[r²SCAN] monoclinic Pd₅Si₃ [C2/c]: unscreened plasma frequency = 3.67 eV, rms Fermi velocity ⟨v_F²⟩^(1/2) = 5.37 ×10⁵ m/s, ρ·λ = 21.1 ×10⁻¹⁶ Ω m², lowest plasma frequency ωp = 3.00 eV, plasma frequency along the direction where it is highest = 4.24 eV, product of resistivity and electron mean free path along the most favourable axis = 16.6 ×10⁻¹⁶ Ω m²
[r2SCAN+rVV10] hexagonal TaV₃Se₈ [P6̄m2]: unscreened plasma frequency = 1.19 eV, rms Fermi velocity ⟨v_F²⟩^(1/2) = 2.85 ×10⁵ m/s, ρ·λ = 106 ×10⁻¹⁶ Ω m², lowest plasma frequency ωp = 0.06 eV, plasma frequency along the direction where it is highest = 1.46 eV, product of resistivity and electron mean free path along the most favourable axis = 70.9 ×10⁻¹⁶ Ω m²
[r²SCAN] CrNi9Si2 [P4/mmm]: unscreened plasma frequency = 2.24 eV, rms Fermi velocity ⟨v_F²⟩^(1/2) = 1.81 ×10⁵ m/s, ρ·λ = 20.6 ×10⁻¹⁶ Ω m², lowest plasma frequency ωp = 1.92 eV, plasma frequency along the direction where it is highest = 2.38 eV, product of resistivity and electron mean free path along the most favourable axis = 18.3 ×10⁻¹⁶ Ω m²
[r²SCAN] tetragonal BaZnAlSi₂ [I4̄m2]: unscreened plasma frequency = 4.19 eV, rms Fermi velocity ⟨v_F²⟩^(1/2) = 5.98 ×10⁵ m/s, ρ·λ = 19.4 ×10⁻¹⁶ Ω m², lowest plasma frequency ωp = 3.27 eV, plasma frequency along the direction where it is highest = 4.59 eV, product of resistivity and electron mean free path along the most favourable axis = 17.5 ×10⁻¹⁶ Ω m²
[r²SCAN] tetragonal Hf₂WGa₂ [P4/mbm]: unscreened plasma frequency = 4.23 eV, rms Fermi velocity ⟨v_F²⟩^(1/2) = 4.97 ×10⁵ m/s, ρ·λ = 14.1 ×10⁻¹⁶ Ω m², lowest plasma frequency ωp = 3.84 eV, plasma frequency along the direction where it is highest = 4.90 eV, product of resistivity and electron mean free path along the most favourable axis = 10.6 ×10⁻¹⁶ Ω m²
[r²SCAN] orthorhombic Mg₅RhPd₆ [Immm]: unscreened plasma frequency = 3.89 eV, rms Fermi velocity ⟨v_F²⟩^(1/2) = 4.97 ×10⁵ m/s, ρ·λ = 17.9 ×10⁻¹⁶ Ω m², lowest plasma frequency ωp = 3.46 eV, plasma frequency along the direction where it is highest = 4.49 eV, product of resistivity and electron mean free path along the most favourable axis = 13.5 ×10⁻¹⁶ Ω m²
[r²SCAN] orthorhombic PtCu₈Au₂ [Immm]: unscreened plasma frequency = 6.20 eV, rms Fermi velocity ⟨v_F²⟩^(1/2) = 8.02 ×10⁵ m/s, ρ·λ = 10.9 ×10⁻¹⁶ Ω m², lowest plasma frequency ωp = 5.87 eV, plasma frequency along the direction where it is highest = 6.42 eV, product of resistivity and electron mean free path along the most favourable axis = 9.94 ×10⁻¹⁶ Ω m²
[r²SCAN] Cu2AgAl [Pmmn]: unscreened plasma frequency = 7.72 eV, rms Fermi velocity ⟨v_F²⟩^(1/2) = 9.90 ×10⁵ m/s, ρ·λ = 8.62 ×10⁻¹⁶ Ω m², lowest plasma frequency ωp = 7.18 eV, plasma frequency along the direction where it is highest = 8.65 eV, product of resistivity and electron mean free path along the most favourable axis = 7.42 ×10⁻¹⁶ Ω m²
[r²SCAN] tetragonal CaY₂Mg₅ [I4/mmm]: unscreened plasma frequency = 3.42 eV, rms Fermi velocity ⟨v_F²⟩^(1/2) = 4.19 ×10⁵ m/s, ρ·λ = 19.3 ×10⁻¹⁶ Ω m², lowest plasma frequency ωp = 3.10 eV, plasma frequency along the direction where it is highest = 3.97 eV, product of resistivity and electron mean free path along the most favourable axis = 15.0 ×10⁻¹⁶ Ω m²
[r²SCAN] orthorhombic MgZn [Cmmm]: unscreened plasma frequency = 7.72 eV, rms Fermi velocity ⟨v_F²⟩^(1/2) = 11.4 ×10⁵ m/s, ρ·λ = 9.80 ×10⁻¹⁶ Ω m², lowest plasma frequency ωp = 7.10 eV, plasma frequency along the direction where it is highest = 8.12 eV, product of resistivity and electron mean free path along the most favourable axis = 9.32 ×10⁻¹⁶ Ω m²
[r²SCAN] tetragonal PuPt₂Si₂ [P4/nmm]: unscreened plasma frequency = 2.65 eV, rms Fermi velocity ⟨v_F²⟩^(1/2) = 2.41 ×10⁵ m/s, ρ·λ = 19.9 ×10⁻¹⁶ Ω m², lowest plasma frequency ωp = 1.53 eV, plasma frequency along the direction where it is highest = 3.06 eV, product of resistivity and electron mean free path along the most favourable axis = 15.7 ×10⁻¹⁶ Ω m²
[r²SCAN] hexagonal Mg₃NiIr₂In₃ [P6̄2m]: unscreened plasma frequency = 4.61 eV, rms Fermi velocity ⟨v_F²⟩^(1/2) = 5.98 ×10⁵ m/s, ρ·λ = 15.1 ×10⁻¹⁶ Ω m², lowest plasma frequency ωp = 3.70 eV, plasma frequency along the direction where it is highest = 5.00 eV, product of resistivity and electron mean free path along the most favourable axis = 13.8 ×10⁻¹⁶ Ω m²
[r²SCAN] hexagonal Ba₄CaAl₅Sn [P6̄m2]: unscreened plasma frequency = 2.20 eV, rms Fermi velocity ⟨v_F²⟩^(1/2) = 5.50 ×10⁵ m/s, ρ·λ = 58.8 ×10⁻¹⁶ Ω m², lowest plasma frequency ωp = 1.79 eV, plasma frequency along the direction where it is highest = 2.39 eV, product of resistivity and electron mean free path along the most favourable axis = 50.4 ×10⁻¹⁶ Ω m²
[r²SCAN] monoclinic La₄MgCo [C2/c]: unscreened plasma frequency = 2.10 eV, rms Fermi velocity ⟨v_F²⟩^(1/2) = 2.34 ×10⁵ m/s, ρ·λ = 28.2 ×10⁻¹⁶ Ω m², lowest plasma frequency ωp = 1.79 eV, plasma frequency along the direction where it is highest = 2.47 eV, product of resistivity and electron mean free path along the most favourable axis = 21.1 ×10⁻¹⁶ Ω m²
[r2SCAN+rVV10] monoclinic Ba₂PtP₂ [C2/m]: unscreened plasma frequency = 2.31 eV, rms Fermi velocity ⟨v_F²⟩^(1/2) = 3.53 ×10⁵ m/s, ρ·λ = 38.1 ×10⁻¹⁶ Ω m², lowest plasma frequency ωp = 0.87 eV, plasma frequency along the direction where it is highest = 3.71 eV, product of resistivity and electron mean free path along the most favourable axis = 16.4 ×10⁻¹⁶ Ω m²
[r²SCAN] cubic BaHg [Pm3̄m]: unscreened plasma frequency = 5.00 eV, rms Fermi velocity ⟨v_F²⟩^(1/2) = 7.09 ×10⁵ m/s, ρ·λ = 14.4 ×10⁻¹⁶ Ω m²
[r²SCAN] orthorhombic Zr₃N [Cmme]: unscreened plasma frequency = 2.33 eV, rms Fermi velocity ⟨v_F²⟩^(1/2) = 2.63 ×10⁵ m/s, ρ·λ = 26.2 ×10⁻¹⁶ Ω m², lowest plasma frequency ωp = 2.16 eV, plasma frequency along the direction where it is highest = 2.60 eV, product of resistivity and electron mean free path along the most favourable axis = 21.8 ×10⁻¹⁶ Ω m²
[r²SCAN] monoclinic Mg₈Pt₂Au [C2/m]: unscreened plasma frequency = 5.97 eV, rms Fermi velocity ⟨v_F²⟩^(1/2) = 8.74 ×10⁵ m/s, ρ·λ = 12.7 ×10⁻¹⁶ Ω m², lowest plasma frequency ωp = 5.30 eV, plasma frequency along the direction where it is highest = 6.35 eV, product of resistivity and electron mean free path along the most favourable axis = 11.3 ×10⁻¹⁶ Ω m²
[r²SCAN] Pd5AuAs2 [Immm]: unscreened plasma frequency = 4.21 eV, rms Fermi velocity ⟨v_F²⟩^(1/2) = 5.26 ×10⁵ m/s, ρ·λ = 15.2 ×10⁻¹⁶ Ω m², lowest plasma frequency ωp = 3.74 eV, plasma frequency along the direction where it is highest = 5.00 eV, product of resistivity and electron mean free path along the most favourable axis = 11.3 ×10⁻¹⁶ Ω m²
[r²SCAN] Sc4RuPd3 [P4/mmm]: unscreened plasma frequency = 5.41 eV, rms Fermi velocity ⟨v_F²⟩^(1/2) = 6.53 ×10⁵ m/s, ρ·λ = 11.6 ×10⁻¹⁶ Ω m², lowest plasma frequency ωp = 4.85 eV, plasma frequency along the direction where it is highest = 6.39 eV, product of resistivity and electron mean free path along the most favourable axis = 9.10 ×10⁻¹⁶ Ω m²
[r2SCAN+rVV10] trigonal Sr₃Ni₂Cu₂Sb₄ [P3̄m1]: unscreened plasma frequency = 2.99 eV, rms Fermi velocity ⟨v_F²⟩^(1/2) = 4.12 ×10⁵ m/s, ρ·λ = 25.1 ×10⁻¹⁶ Ω m², lowest plasma frequency ωp = 0.34 eV, plasma frequency along the direction where it is highest = 3.65 eV, product of resistivity and electron mean free path along the most favourable axis = 16.9 ×10⁻¹⁶ Ω m²
[r²SCAN] rhombohedral Ca₇Al₁₀ [R3̄m]: unscreened plasma frequency = 2.64 eV, rms Fermi velocity ⟨v_F²⟩^(1/2) = 4.71 ×10⁵ m/s, ρ·λ = 35.1 ×10⁻¹⁶ Ω m², lowest plasma frequency ωp = 2.44 eV, plasma frequency along the direction where it is highest = 2.74 eV, product of resistivity and electron mean free path along the most favourable axis = 33.2 ×10⁻¹⁶ Ω m²
[r²SCAN] hexagonal La₁₀Ga₃Sb₃ [P6̄2m]: unscreened plasma frequency = 1.39 eV, rms Fermi velocity ⟨v_F²⟩^(1/2) = 1.70 ×10⁵ m/s, ρ·λ = 47.8 ×10⁻¹⁶ Ω m², lowest plasma frequency ωp = 1.14 eV, plasma frequency along the direction where it is highest = 1.80 eV, product of resistivity and electron mean free path along the most favourable axis = 29.3 ×10⁻¹⁶ Ω m²
[r²SCAN] tetragonal UAsS [P4/nmm]: unscreened plasma frequency = 4.12 eV, rms Fermi velocity ⟨v_F²⟩^(1/2) = 5.00 ×10⁵ m/s, ρ·λ = 25.7 ×10⁻¹⁶ Ω m², lowest plasma frequency ωp = 0.76 eV, plasma frequency along the direction where it is highest = 5.02 eV, product of resistivity and electron mean free path along the most favourable axis = 17.8 ×10⁻¹⁶ Ω m²